Task: estimate the rev-vdW-DF2 result for adsorbed OH on Ir(211) with preadsorbed F at 12.8 atoms/nm² (surface cell area 1.09 nm²) (remark: this method missed its lab check on clean surfaces; the layer rearranges into a higher form than its reference, and a lower one may exist).
Answer: formation energy (against H2O(g) and H2(g)) -0.02 eV and change in adsorption energy from the clean surface (positive if weaker) 0.66 eV